Calculated properties

According to PET-OMat-S (machine-learned potential), Ag6InSb (P-6m2, #187) has an arithmetic mean of the Voigt and Reuss shear moduli of 15.11 GPa, an isotropic Young's modulus in the Voigt–Reuss–Hill (VRH) scheme of 42.37 GPa, a c11 of 83.71 GPa, a c12 of 64.04 GPa, a c13 of 62.52 GPa and a c33 of 105.5 GPa.
According to SevenNet-l3i5 (machine-learned potential), Al2GaLu2N5 (R-3m, #166) has an arithmetic mean of the Voigt and Reuss shear moduli of 72.03 GPa, an isotropic Young's modulus in the Voigt–Reuss–Hill (VRH) scheme of 194.0 GPa, a c11 of 339.9 GPa, a c12 of 167.9 GPa, a c13 of 110.7 GPa and a c33 of 436.8 GPa.
According to DFT (PBEsol), Cs2ThBr6 (P-3m1) has an arithmetic mean of the Voigt and Reuss shear moduli of 5.24 GPa, an isotropic Young's modulus in the Voigt–Reuss–Hill (VRH) scheme of 13.67 GPa, a c11 of 22.97 GPa, a c12 of 8.30 GPa, a c13 of 6.33 GPa and a c33 of 18.25 GPa.
According to PET-OMat-S (machine-learned potential), CHfInTi2 (P4/mmm, #123) has an arithmetic mean of the Voigt and Reuss shear moduli of 80.92 GPa, an isotropic Young's modulus in the Voigt–Reuss–Hill (VRH) scheme of 204.0 GPa, a c11 of 269.9 GPa, a c12 of 87.53 GPa, a c13 of 71.71 GPa and a c33 of 276.5 GPa.